- bare Ru(0001), RuO4 adsorbed on a full inhibitor layer of 1-hexyne (bound by BuCCH → C6H9* + ½ H2; 6.3 per nm²), less one molecule per cell,, 1.57 nm² cell: transition-state theory on rev-vdW-DF2//r2SCAN+rVV10 (remark: not checked against measurements; it binds more strongly between the inhibitors; the adsorbed precursor is ionized, so this holds only at about one per cell; with estimated vibrations) Arrhenius parameter Ea of molecular desorption at 250 °C 0.59 eV, log10(k_des/s⁻¹) for molecular desorption at 150 °C 8.4, log10(k_des/s⁻¹) for molecular desorption at 250 °C 9.7, log10(k_des/s⁻¹) for molecular desorption at 350 °C 10.6
- amorphous HfO2 slab terminated by 6.7 F per nm², reaction F* + Hf(MeCp)2Me(OMe) → Me* + Hf(MeCp)2F(OMe) (Hf(MeCp)2Me(OMe) = methoxo(methyl)bis(methylcyclopentadienyl)hafnium), 1.19 nm² periodic slab, gas held at 10 Pa: transition-state theory on r2SCAN+rVV10 (remark: this method missed its lab check on sticking probabilities; a lower path may exist; one patch of a glass that a learned potential made; the slab has a lower form; with estimated vibrations) log10 of the site-normalised net rate (s⁻¹) at 150 °C, parallel reactions not considered -5.0, log10 of the site-normalised net rate (s⁻¹) at 250 °C, parallel reactions not considered -1.3, log10 of the site-normalised net rate (s⁻¹) at 350 °C, parallel reactions not considered -0.2, log10 of the site-normalised net rate (s⁻¹) at 450 °C, parallel reactions not considered -0.5